Computed values

compound; space group; theory; valence band effective density of states N_v at room temperature [cm^-3]; energy separation to the next valence band of the same spin [eV]; energy separation between the spin-up and spin-down valence-band maxima [eV]
K2EuTa5O15; Pbam; DFT-r2SCAN; 2.5e+20; 0.00; 0.10